WC run on Na2BaS2 [I4/mmm] finished: shear modulus (Hill average) = 15.29 GPa, Young's modulus (Hill average) = 40.55 GPa, elastic constant C11 = 79.72 GPa, elastic constant C12 = 13.55 GPa, elastic constant C13 = 20.07 GPa
SevenNet-l3i5 (machine-learned potential) run on tetragonal Ag2Mn [P4/nmm, no. 129] (remark: not the ground state) finished: shear modulus (Hill average) = 29.62 GPa, Young's modulus (Hill average) = 78.77 GPa, elastic constant C11 = 144.2 GPa, elastic constant C12 = 43.74 GPa, elastic constant C13 = 62.32 GPa, elastic constant C33 = 84.83 GPa